wurtzite AlN (P6₃mc, #186), vacant nitrogen site, charge -2, spin 1/2, about Cs symmetry, nucleus: Al with 3 N at 1.95 to 1.96 Å, 2.69 Å from the atom with the most spin, mean of 2 alike / DD-PBE0 on HSE06 geometries (remark: the sign means little, as η is near 1) / quadrupole coupling eQVzz/h of ²⁷Al -6.38 MHz